DFT results

r²SCAN predicts that Li₄Ba₃As₄ [No. 71] has an Eg (r2SCAN, no SOC) of 0.25 eV.
r²SCAN predicts that HfZrRhZn [No. 99] has a magnitude of the Zn quadrupole coupling constant of 4.05 MHz and a highest pure quadrupole resonance frequency of zinc of 1.22 MHz.
r²SCAN predicts that Ca3Pt2Zn3 [Pnma] has a formation enthalpy of -0.72 eV atom⁻¹.
r2SCAN+rVV10 gives Mg2TeS [R3m] a mean atomic volume of 27.6 A^3/atom.
HSE predicts that MgFe₂I₈ [No. 12] has a maximum absolute site-projected moment within Fe spheres of 3.86 μB and a maximum absolute site-projected moment within I spheres of 0.15 μB.
r2SCAN+rVV10 predicts that Bi₂ZnTiO₆ [No. 99] has a mean atomic volume of 13.3 A^3/atom.
HSE gives Ag₂CrO₂(PO₄) [No. 12] a calculated band gap of 1.76 eV.
r²SCAN gives ScRh₄Al₃ [No. 123] a formation enthalpy of -1.16 eV atom⁻¹.
r2SCAN+rVV10 gives LaCo [No. 166] a lightness (L*) of 79, a CIE a* of -3, a colour coordinate b* of 1 and a CIELAB chroma of 3.
r²SCAN predicts that Mg₄Sb₂O [No. 139] has a Pugh's ratio B/G of 1.82, a speed of sound (longitudinal) of 5.20 km s⁻¹, a shear sound velocity of 2.93 km s⁻¹, a vm of 3.26 km s⁻¹, a Debye temperature θD of 362 K and an amorphous limit of the lattice thermal conductivity of 0.86 W m⁻¹ K⁻¹.
r²SCAN gives Y₅NiIr₄ [No. 123] a formation enthalpy of -0.76 eV atom⁻¹.
r2SCAN+rVV10 gives Sr₂IrZn [No. 160] a dNN(Ir–Zn) of 2.50 Å, a dNN(Sr–Ir) of 3.18 Å and a dNN(Sr–Zn) of 3.18 Å.
r2SCAN+rVV10 predicts that BaAgBi [No. 194] has a formation enthalpy of -0.79 eV atom⁻¹.
r2SCAN+rVV10 predicts that Na2SrBr2Cl2 [C2/m] has a mh* (∥ a) of 0.78 m_0, a b-axis hole effective mass of 6.8 m_0 and an effective hole mass along the ab-plane normal of 15 m_0.
HSE gives LaVN₃ [No. 1] a calculated minimum vertical gap between the valence and conduction bands of 2.24 eV and a calculated E_gap with SO coupling of 2.03 eV.
r²SCAN predicts that Bi2InRhO6 [P21/c] has a dNN(Rh–O) of 2.05 Å, a dNN(In–O) of 2.17 Å and a dNN(Bi–O) of 2.31 Å.
r2SCAN+rVV10 predicts that ordered CaAs₀.₅P₀.₅ [No. 156] has a valence-band hole effective mass within the ab plane of 0.64 m_0 and a mh* along c of 0.42 m_0.
r2SCAN+U+rVV10 predicts that Rb₃Cr₂SnBr₉ [No. 164] has an average Bader charge of Rb of 0.88 e, an average Bader charge of Cr of 1.24 e, an average Bader charge of Sn of 1.23 e and an average Bader charge of Br of -0.71 e.
r²SCAN predicts that Sc₄CoPt₃ [No. 47] has a formation enthalpy of -1.08 eV atom⁻¹.
r2SCAN+rVV10 gives C₁₄H₁₄O₃ [No. 2] a me* of 11.00 m_0.
r²SCAN predicts that beta-WB [Cmcm] has an elastic constant C44 of 220 GPa, an elastic constant C55 of 260 GPa and an elastic constant C66 of 247 GPa.
r²SCAN gives CaAu₈In₂ [No. 12] an interband contribution to ε2 at 3 eV of 5.5 and an interband contribution to ε2 at 5 eV of 4.7.
r2SCAN+rVV10 predicts that K₆Na₃GaSb₄ [No. 194] has a dNN(Ga–Sb) of 2.60 Å, a dNN(Na–Sb) of 3.30 Å and a dNN(K–Na) of 3.42 Å.
r²SCAN predicts that FeRhIrPt [No. 47] has a Fe spin moment magnitude (with SOC) of 3.39 μB.